Calculated properties

When gaseous SiH3(nPr) (name: propylsilane) is calculated with binary-encounter-Bethe (BEB) theory on G0W0 levels//ωB97X-D3(BJ) (remark: not checked against measurements), the total electron-impact ionization cross section at 100 eV is 12.8 Å², the total electron-impact ionization cross section at 200 eV is 9.84 Å², the total electron-impact ionization cross section at 500 eV is 5.62 Å² and the total electron-impact ionization cross section at 1000 eV is 3.37 Å².

When Zn-O bond cleavage in Zn(OH)(H2O)2-OZn(OH)(H2O)2 (a cluster model for In, Ga, Zn or Sn oxides such as IGZO or ITO) by aqueous HBr (3 additional explicit water molecules, 1 M preassociated etchant, incoming ligand binds to the metal first) is calculated with ωB97M-V/SMD//B3LYP-D4 (remark: this method missed its lab check; the metal has fewer neighbors than in many solids, so may react far more easily than its film; the metal may hold too few waters; ωB97M-V's barriers on metals are below measured ones; forms with a further bridge, which can be much lower, were left out), the gas-phase electronic part of the Gibbs energy barrier at 25 °C is -1.5 kJ/mol, the continuum solvation part of the Gibbs energy barrier at 25 °C is 43.6 kJ/mol, the zero-point part of the Gibbs energy barrier at 25 °C is 0.5 kJ/mol, the thermal enthalpy part of the Gibbs energy barrier at 25 °C is -3.9 kJ/mol and the entropic (-TΔS) part of the Gibbs energy barrier at 25 °C is 6.2 kJ/mol.

When the reaction Ti-O + NH3 → Ti-NH2 + H-O of one molecule with one Ti-O bond in TiSi2O6 in the amorphous state (at the bond giving the lowest saddle point located) is calculated with PBE0-D3(BJ) on r2SCAN+rVV10 geometries (remark: barely checked against measurements; a learned potential made the glass; probably about 0.2 eV too low, to judge by coupled cluster on molecules; the search is unsure in glasses with a metal; a higher saddle may lie on the way), the activation barrier (from the molecule's lowest state beside the bond) is 1.00 eV.

When the band of the skeletal bend at CH bonded to two C and Hf (mixed with the bend of CH bonded to two C and Hf; skeletal bend at Hf bonded to 10 C, Cl and O; the higher in wavenumber of 2 such; 4 modes per cell) at the reacting site before the step O-Hf(C5H5)2Cl* + H2O → O-Hf(C5H5)2(OH)* + HCl (earlier: HfCp2Cl2 binds at O-H and loses Cl as HCl) on α-cristobalite SiO2(101) with 4.9 single silanols per nm² (1.6 nm² cell) is calculated with DFT-PBEsol (remark: not checked against measurements), the infrared intensity (per cell, field normal to the surface) is 1.7 km/mol.